* Pb2Ta2O7 [Cmc21], (110) surface: r2SCAN+rVV10 surface energy per unit area 1.0 J/m2
* Na2HgF4 [Fd-3m]: DD-r2SCANH with spin-orbit coupling DD-r²SCANH direct–fundamental gap difference Eg,dir − Eg 0.00 eV
* SrCa₂PSI [P3m1, trigonal]: r2SCANh total magnetic moment per atom 0.0 μB per atom
* Mg₅Zn₂O₇ [C2/m, monoclinic]: HSE06 hybrid DFT theoretical direct band gap 5.36 eV
* LaNb₂N₄ [Cmcm, orthorhombic]: r2SCAN meta-GGA cell volume per atom 12 A^3/atom
* Lu₈Si₄O₁₉(O₂) [P1, triclinic]: r2SCAN meta-GGA K0 105 GPa
* Ba7Sr16MgFe16N32 [Pm]: r2SCAN meta-GGA cell volume per atom 19 A^3/atom
* CsSc₃Th₂Se₆ [P3̄m1, trigonal]: r2SCAN meta-GGA K0 70 GPa
* rocksalt baria: r2SCAN+rVV10 density 6.06 g/cm³, E_coh per atom 5.37 eV per atom; vs experiment: density = 6.02 g/cm³ (halite type), cohesive energy = 984 kJ/mol (heats of formation)
* Sc₆Zr₂N₇ [Fm3̄m, cubic]: r2SCAN meta-GGA E_form -2.0 eV per atom
* Rb2Ti2O5 [Cmce]: r2SCAN meta-GGA electronic contribution to the dielectric constant from r2SCAN 2.78
* Bi₆VO₁₂(145̄0) [R3̄, rhombohedral]: r2SCAN meta-GGA (remark: perhaps lowered by a distortion) surface energy per unit area 0.2 J/m2
* K3LiMo3Se5 [P-1]: HSE06 hybrid DFT theoretical bandgap 1.2 eV
* LaRhO3 [Pnma]: r2SCAN meta-GGA density 7.68 g/cm³, E_coh per atom 5.96 eV per atom; vs experiment: density = 7.866 g/cm³ (perovskite, from unit-cell volume)
* LaMg₂Ru₃Si₃ [P4/nmm, tetragonal]: r2SCAN meta-GGA total magnetic moment per atom 0.0 μB per atom
* BaCaO2 [Pnma]: r2SCAN+rVV10 total magnetic moment per atom 0.0 μB per atom